{"formula": "Cd4Te3S", "sg": "Pmn21", "case": "Te on Cd's site, site 2a at 0 0.83 0.46", "xc": "r2SCAN+rVV10 with HSE06 band edges", "charge-state transition level (−1/−2) referenced to the VBM [eV]": 1.47, "charge-state transition level (−1/−2) under the CBM [eV]": 0.17}
{"formula": "Sr2Bi2O5", "sg": "P21/m, no. 11", "case": "O-site vacancy (VO), 4f position, fractional coordinates 0.17, 0.51, 0.41", "xc": "DD-RSH-CAM", "remark": "further charges may be stable", "charge-state transition level (+2/+1) referenced to the VBM [eV]": 2.15, "charge-state transition level (+2/+1) under the CBM [eV]": 1.92, "charge-state transition level (+1/0) referenced to the VBM [eV]": 2.61, "charge-state transition level (+1/0) under the CBM [eV]": 1.46}
{"formula": "AgBi3O2(PO4)2", "sg": "P1, no. 1", "case": "C atom occupying an O lattice site (CO), 1a (0.21, 0.51, 0.73)", "xc": "r2SCAN with HSE06 band edges", "remark": "further charges may be stable", "charge-state transition level (0/−1) referenced to the VBM [eV]": 1.51, "charge-state transition level (0/−1) under the CBM [eV]": 2.21, "charge-state transition level (−1/−2) referenced to the VBM [eV]": 1.58, "charge-state transition level (−1/−2) under the CBM [eV]": 2.15}
{"formula": "ilmenite-type ZnTiO3", "sg": "R-3", "case": "interstitial H", "xc": "hybrid DFT (HSE06)", "charge-state transition level (+1/0) referenced to the VBM [eV]": 3.99, "charge-state transition level (+1/0) under the CBM [eV]": 0.89, "charge-state transition level (0/−1) referenced to the VBM [eV]": 4.19, "charge-state transition level (0/−1) under the CBM [eV]": 0.69}
{"formula": "SrZn2As2", "sg": "P-3m1", "case": "Zn on As's site", "xc": "DD-RSH-CAM", "remark": "further charges may be stable", "charge-state transition level (+3/+2) referenced to the VBM [eV]": 0.02, "charge-state transition level (+3/+2) under the CBM [eV]": 1.30, "charge-state transition level (+2/+1) referenced to the VBM [eV]": 0.25, "charge-state transition level (+2/+1) under the CBM [eV]": 1.08, "charge-state transition level (+1/0) referenced to the VBM [eV]": 0.57, "charge-state transition level (+1/0) under the CBM [eV]": 0.75}
{"formula": "Ag2GaAlO4", "sg": "P-3m1, no. 164", "case": "Si atom occupying a Ga lattice site (SiGa)", "xc": "DD-RSH-CAM", "charge-state transition level (+1/0) referenced to the VBM [eV]": 3.02, "charge-state transition level (+1/0) under the CBM [eV]": 0.06}
{"formula": "monoclinic InSe", "case": "P atom occupying a Se lattice site (PSe)", "xc": "hybrid DFT (HSE06)", "charge-state transition level (+1/−1) referenced to the VBM [eV]": 0.38, "charge-state transition level (+1/−1) under the CBM [eV]": 1.20}
{"formula": "Rb2YScTe4", "sg": "P2/m", "case": "interstitial H", "xc": "r2SCAN+rVV10 with HSE06 band edges", "remark": "further charges may be stable", "charge-state transition level (+1/−1) referenced to the VBM [eV]": 0.81, "charge-state transition level (+1/−1) under the CBM [eV]": 0.95}
{"formula": "ordered Hf0.25Ti0.75O2", "sg": "P-1, no. 2", "case": "F atom occupying an O lattice site (FO), Wyckoff site 2i, x = 0.42, y = 0.63, z = 0.65", "xc": "hybrid DFT (HSE06)", "remark": "further charges may be stable", "charge-state transition level (+1/0) referenced to the VBM [eV]": 3.25, "charge-state transition level (+1/0) under the CBM [eV]": 0.81}
{"formula": "4H-SiC", "case": "vacancy–S complex (VC–SC)", "xc": "hybrid DFT (HSE06)", "remark": "S_C–v_C(+4) may not be converged", "charge-state transition level (+4/+3) referenced to the VBM [eV]": 0.54, "charge-state transition level (+4/+3) under the CBM [eV]": 2.60}
{"formula": "MgTa2O6", "sg": "Pbcn, no. 60", "case": "Li atom occupying a Mg lattice site (LiMg)", "xc": "hybrid DFT (HSE06)", "remark": "further charges may be stable", "charge-state transition level (0/−1) referenced to the VBM [eV]": 0.73, "charge-state transition level (0/−1) under the CBM [eV]": 5.03}
{"formula": "olivine-type Mg2SiS4", "sg": "Pnma, no. 62", "case": "Sm atom occupying a Mg lattice site, Wyckoff position 4c at (0.23, 0.25, 0.49)", "xc": "r2SCAN with HSE06 band edges", "remark": "4f levels left out", "charge-state transition level (+1/0) referenced to the VBM [eV]": 3.11, "charge-state transition level (+1/0) under the CBM [eV]": 0.92}
{"formula": "ordered inverse spinel Mg2TiO4", "case": "Ti antisite on the Mg site (TiMg), 4a (0, 0.25, 0)", "xc": "r2SCAN with HSE06 band edges", "charge-state transition level (+2/+1) referenced to the VBM [eV]": 3.79, "charge-state transition level (+2/+1) under the CBM [eV]": 1.44, "charge-state transition level (+1/0) referenced to the VBM [eV]": 4.26, "charge-state transition level (+1/0) under the CBM [eV]": 0.98, "charge-state transition level (0/−1) referenced to the VBM [eV]": 4.56, "charge-state transition level (0/−1) under the CBM [eV]": 0.68}
{"formula": "SnPO3F", "sg": "P21/c, no. 14", "case": "F antisite on the O site (FO), Wyckoff position 4e at (0.24, 0.58, 0.98)", "xc": "DD-RSH-CAM", "charge-state transition level (+1/−1) referenced to the VBM [eV]": 3.84, "charge-state transition level (+1/−1) under the CBM [eV]": 2.04}
{"formula": "scheelite-type YVO4", "sg": "I41/a, no. 88", "case": "interstitial Y (Y_i)", "xc": "hybrid DFT (HSE06)", "charge-state transition level (+3/+2) referenced to the VBM [eV]": 1.15, "charge-state transition level (+3/+2) under the CBM [eV]": 3.25}
{"formula": "ordered Mg0.25Cd0.75Te", "sg": "I-42m, no. 121", "case": "H in an interstitial position (H_i)", "xc": "hybrid DFT (HSE06)", "charge-state transition level (+1/−1) referenced to the VBM [eV]": 1.28, "charge-state transition level (+1/−1) under the CBM [eV]": 0.73}
{"formula": "Al2(CN2)3", "sg": "R-3c", "case": "N on Al's site", "xc": "hybrid DFT (HSE06)", "charge-state transition level (+1/0) referenced to the VBM [eV]": 0.45, "charge-state transition level (+1/0) under the CBM [eV]": 3.72}
{"formula": "NdBi2O4Br", "sg": "P4/mmm", "case": "F on O's site", "xc": "r2SCAN with HSE06 band edges", "remark": "4f levels left out", "charge-state transition level (+1/0) referenced to the VBM [eV]": 2.13, "charge-state transition level (+1/0) under the CBM [eV]": 0.01}
{"formula": "BaAl(BO3)F2", "sg": "P-62c", "case": "V on Al's site", "xc": "hybrid DFT (HSE06)", "charge-state transition level (+2/+1) referenced to the VBM [eV]": 1.29, "charge-state transition level (+2/+1) under the CBM [eV]": 7.01, "charge-state transition level (+1/0) referenced to the VBM [eV]": 3.05, "charge-state transition level (+1/0) under the CBM [eV]": 5.25, "charge-state transition level (0/−1) referenced to the VBM [eV]": 5.64, "charge-state transition level (0/−1) under the CBM [eV]": 2.66}
{"formula": "Cd3BeSe4", "sg": "P-43m", "case": "F on Se's site", "xc": "r2SCAN+rVV10 with HSE06 band edges", "charge-state transition level (+1/−1) referenced to the VBM [eV]": 1.24, "charge-state transition level (+1/−1) under the CBM [eV]": 0.88}
{"formula": "LiMg2RuH7", "sg": "P63/mmc, no. 194", "case": "Ru antisite on the Mg site (RuMg)", "xc": "r2SCAN with HSE06 band edges", "remark": "further charges may be stable", "charge-state transition level (−2/−3) referenced to the VBM [eV]": 3.92, "charge-state transition level (−2/−3) under the CBM [eV]": 0.62, "charge-state transition level (−3/−4) referenced to the VBM [eV]": 4.30, "charge-state transition level (−3/−4) under the CBM [eV]": 0.24}
{"formula": "chalcopyrite CuGaS2", "case": "Co atom occupying a Cu lattice site (CoCu)", "xc": "DD-RSH-CAM", "charge-state transition level (+1/0) referenced to the VBM [eV]": 2.56, "charge-state transition level (+1/0) under the CBM [eV]": 0.21}
{"formula": "monoclinic ZrO2", "case": "Y–Mg complex (YZr–MgZr)", "xc": "PBE0", "remark": "the host may rearrange around Mg_Zr–Y_Zr(+2); the host may rearrange around Mg_Zr–Y_Zr(+1)", "charge-state transition level (+2/+1) referenced to the VBM [eV]": 0.60}
{"formula": "Ba3HfF10", "sg": "Cmcm, no. 63", "case": "S atom occupying a F lattice site (SF), 8g (0.16, 0.6, 0.25)", "xc": "hybrid DFT (HSE06)", "remark": "further charges may be stable", "charge-state transition level (+3/+2) referenced to the VBM [eV]": 2.71, "charge-state transition level (+3/+2) under the CBM [eV]": 6.24, "charge-state transition level (+2/+1) referenced to the VBM [eV]": 2.79, "charge-state transition level (+2/+1) under the CBM [eV]": 6.16, "charge-state transition level (+1/0) referenced to the VBM [eV]": 3.79, "charge-state transition level (+1/0) under the CBM [eV]": 5.16}